According to vdW-DF3-opt1, a (001)-oriented Ni4Cu4Zn surface [I4/mmm, No. 139] (7.1-Å-thick slab) has a density of states within about 0.2 eV of the Fermi level of 1.073 states/eV per atom. According to LDA, a (010)-oriented C54 TiGe2 surface [Fddd, No. 70] (8.5-Å-thick slab) has a density of states within about 0.2 eV of the Fermi level of 0.497 states/eV per atom. According to GGA-PBEsol, a (010)-oriented PdGaF6 surface [P-1, No. 2] (7.5-Å-thick slab) has a density of states within about 0.2 eV of the Fermi level of 0.665 states/eV per atom. According to HSE06, a (100)-oriented SrZnGa surface [Imm2, No. 44] (4.6-Å-thick slab) has a density of states within about 0.2 eV of the Fermi level of 0.547 states/eV per atom.